DFT results

Formula  Space group  Functional  Result
monoclinic Ag4Au2In intermetallic  C2/m, #12  r2SCAN meta-GGA  Vzz(Au) 19.4 ×10²¹ V/m²; gold electric field gradient (EFG) asymmetry parameter 0.11; magnitude of the Au quadrupole coupling constant 256 MHz; highest zero-field quadrupole resonance frequency of the Au nuclei 128 MHz
tetragonal V2AuAl intermetallic  P4/mmm, #123  r2SCAN meta-GGA  Vzz(Au) -30.9 ×10²¹ V/m²; gold electric field gradient (EFG) asymmetry parameter 0.00
orthorhombic Sr2NiAuSn4 intermetallic  Amm2, #38  r2SCAN meta-GGA  Vzz(Au) -6.40 ×10²¹ V/m²; gold electric field gradient (EFG) asymmetry parameter 0.40
tetragonal HfPt9Ga2 intermetallic  P4/mmm, #123  r2SCAN meta-GGA  Vzz(Hf) -0.45 ×10²¹ V/m²; magnitude of the Hf quadrupole coupling constant 36.4 MHz; highest zero-field quadrupole resonance frequency of the Hf nuclei 7.80 MHz
orthorhombic Y2IrZn intermetallic  Amm2, #38  r2SCAN meta-GGA  Vzz(Ir) 16.2 ×10²¹ V/m²; iridium electric field gradient (EFG) asymmetry parameter 0.15; magnitude of the Ir quadrupole coupling constant 320 MHz; highest zero-field quadrupole resonance frequency of the Ir nuclei 160 MHz
orthorhombic Pd6PtAg5 intermetallic  Immm, #71  r2SCAN meta-GGA  Vzz(Pt) -4.85 ×10²¹ V/m²; platinum electric field gradient (EFG) asymmetry parameter 0.86
triclinic IrPdPt3 intermetallic  P-1, #2  r2SCAN meta-GGA  Vzz(Ir) 1.85 ×10²¹ V/m²; iridium electric field gradient (EFG) asymmetry parameter 0.98; magnitude of the Ir quadrupole coupling constant 36.5 MHz; highest zero-field quadrupole resonance frequency of the Ir nuclei 20.9 MHz
tetragonal IrZn3 intermetallic  I4/mmm, #139  r2SCAN meta-GGA  Vzz(Ir) -16.6 ×10²¹ V/m²; iridium electric field gradient (EFG) asymmetry parameter 0.00; magnitude of the Ir quadrupole coupling constant 327 MHz; highest zero-field quadrupole resonance frequency of the Ir nuclei 164 MHz